Simulation summary

r2SCAN meta-GGA run on monoclinic HfO2 (P21/c), Mg on Hf's site next to Zr on Hf's site, charge 0, atom: O with 1 O at 1.50 Å, 1 Hf at 2.19 Å, 1 Zr at 2.22 Å and 1 Mg at 2.27 Å, 2.2 Å from the defect finished: ground-state partial charge on oxygen from Bader analysis = -0.77 e, change in O Bader charge relative to the perfect crystal = 0.52 e
r2SCAN on r2SCAN+rVV10 geometries run on hydroxylated (111) surface of bixbyite-type In2O3 with a bridging OH coverage of 3.4 nm⁻², surface O atom (bonded to H and In, and to In of the adsorbate; 0.7 Å above the adsorbate-free surface's top heavy atom) beside the adsorbed product of the step O-H* + InMe3 → O-InMe2* + CH4, areal coverage of 0.56 per square nanometer (remark: the product may have lower forms) finished: Bader effective charge of oxygen in the ground state = -1.30 e, O Bader charge (core-hole state, incl. hole charge) = -0.80 e
r2SCAN meta-GGA run on monoclinic HfO2(010) between Mo(110) electrodes with 5.6 more O per nm², O atom (bonded to 4 Hf at 2.15 to 2.33 Å; 2.4 Å from the defect's centre; 4.1 Å into the monoclinic HfO2(010) from the electrode's outer plane) at H on O's site (1.8 Å into the monoclinic HfO2(010) from the electrode's outer plane) in a stack (remark: one small model of the interface) finished: Bader atomic charge Q_B(O) in the electronic ground state = -1.39 e, number of screening electrons drawn onto the core-hole atom in states within roughly 1 eV of the Fermi energy = 0.00
r2SCAN meta-GGA run on monoclinic ZrO2, H_{i}–Nb_{Zr} pair, net charge 0 e finished: Bader partial charge q on one oxygen atom lying 2.9 Å from the defect center = -1.33 e, mean Bader charge per atom for 3 O atoms lying 3.0 Å from the defect center = -1.31 e, Bader partial charge q on one zirconium atom lying 3.2 Å from the defect center = 2.66 e, Bader partial charge q on one zirconium atom lying 3.5 Å from the defect center = 2.66 e, Bader partial charge q on one oxygen atom lying 3.6 Å from the defect center = -1.36 e, Bader partial charge q on one zirconium atom lying 3.6 Å from the defect center = 2.66 e
r2SCAN meta-GGA run on beta-Ga2O3, Mg_{Ga}–In_{Ga} pair, charge -1, on the Ga site with 6 O at 1.94 to 2.07 Å, atom: O with 2 Ga at 1.84 to 2.01 Å, 1 Mg at 2.07 Å and 1 In at 2.17 Å, 2.1 Å from the defect finished: ground-state partial charge on oxygen from Bader analysis = -1.35 e, change in O Bader charge relative to the perfect crystal = -0.04 e
r2SCAN meta-GGA run on alpha-Al2O3, Si_{Al}–Ga_{Al} pair, net charge +1 e finished: Bader partial charge q on one oxygen atom lying 2.7 Å from the defect center = -1.61 e, Bader partial charge q on one oxygen atom lying 2.8 Å from the defect center = -1.67 e, Bader partial charge q on one oxygen atom lying 2.9 Å from the defect center = -1.57 e, Bader partial charge q on one oxygen atom lying 3.1 Å from the defect center = -1.67 e, Bader charge on a single O atom at 3.6 Å from the defect centre, the lower of 2 distinct values there = -1.67 e, q_Bader(O) for one atom 3.6 Å from the defect center (higher of 2 distinct values at this distance) = -1.57 e
r2SCAN meta-GGA run on alpha-quartz GeO2 (P3_121, No. 152), F_{O}–Al_{Ge} pair, charge 0, atom: O with 1 Al at 1.70 Å and 1 Ge at 1.72 Å, 1.7 Å from the defect finished: ground-state partial charge on oxygen from Bader analysis = -1.42 e, change in O Bader charge relative to the perfect crystal = -0.16 e
r2SCAN on r2SCAN+rVV10 geometries run on α-cristobalite SiO2(101) slab with Si-H coverage of 4.9/nm², O atom (in HO2; bonded to H and O; donating an H bond to O) of reacted O3 (split into OH (with H from the slab, on Si) and HO2 (with H from the slab, on Si)), areal coverage of 0.61 per square nanometer (remark: other products may be lower; less sure, as electrons probably drifted into a level that the hole pulls down) finished: O Bader charge (core-hole state, incl. hole charge) = -0.47 e, adsorbate Bader electron gain in the core-hole state (overstates charge transfer) = 0.21
r2SCAN on r2SCAN+rVV10 geometries run on bare a-InGaZnO4 surface, surface O atom (bonded to 3 Zn, and to Hf of the adsorbate; 1.6 Å below the adsorbate-free surface's top heavy atom) beside the adsorbed product of the step Hf(NMe2)3* → Hf(NMe2)2* + NMe2* (earlier: Hf(NMe2)4 dissociates at its bond to NMe2), areal coverage of 0.86 per square nanometer (remark: one small patch, and a learned potential made the glass; the product may have lower forms) finished: Bader effective charge of oxygen in the ground state = -1.30 e, O Bader charge (core-hole state, incl. hole charge) = -0.81 e
r2SCAN on r2SCAN+rVV10 geometries run on hydroxylated wurtzite ZnO(0001) with a bridging OH density of 5.6 × 10¹⁴ cm⁻², O atom (bonded to H and C, and to Zn of the surface; donating an H bond to O) of intact adsorbed iPrOH, areal coverage of 0.92 per square nanometer (remark: the slab has an unscreened polarization field; at best metastable, as a reacted form is lower; a bond of the surface opens) finished: Bader effective charge of oxygen in the ground state = -1.24 e, O Bader charge (core-hole state, incl. hole charge) = -0.74 e, adsorbate Bader electron gain in the core-hole state (overstates charge transfer) = 0.22
r2SCAN meta-GGA run on hexagonal La2O3 (P-3m1, No. 164), Si_{La}–F_{O} pair, q = +2, O site (6 × La, 2.73 Å) finished: mean Bader charge per atom for 2 O atoms lying 1.7 Å from the defect center = -1.56 e, mean Bader charge per atom for 2 La atoms lying 2.9 Å from the defect center = 2.12 e, Bader partial charge q on one oxygen atom lying 3.0 Å from the defect center = -1.56 e, Bader partial charge q on one oxygen atom lying 3.2 Å from the defect center = -1.53 e, mean Bader charge per atom for 2 La atoms lying 3.3 Å from the defect center = 2.12 e, Bader partial charge q on one oxygen atom lying 3.4 Å from the defect center = -1.36 e
r2SCAN meta-GGA run on hafnon (HfSiO4), V_{O}–V_{O} pair, net charge -2 e (remark: the vacancy's electrons may be shared out unevenly) finished: mean Bader charge per atom for 2 O atoms lying 3.1 Å from the defect center = -1.48 e, Bader partial charge q on one oxygen atom lying 3.3 Å from the defect center = -1.50 e, mean Bader charge per atom for 3 O atoms lying 3.5 Å from the defect center = -1.49 e, Bader partial charge q on one hafnium atom lying 3.5 Å from the defect center = 2.45 e, Bader partial charge q on one oxygen atom lying 3.7 Å from the defect center = -1.45 e, Bader partial charge q on one oxygen atom lying 4.1 Å from the defect center = -1.49 e